gaseous PdF(hfac), name: fluoro(hexafluoroacetylacetonato)palladium | B2GP-PLYP-D3(BJ)//ωB97X-D3(BJ) (remark: not checked against measurements) | vertical electron affinity 2.80 eV | adiabatic electron affinity 3.34 eV | anion vertical detachment energy 4.33 eV
gaseous Fe(O2CH)2, name: bis(formato)iron | CCSD(T)//ωB97X-D3(BJ) (remark: not checked against measurements; spin-contaminated) | vertical electron affinity 0.36 eV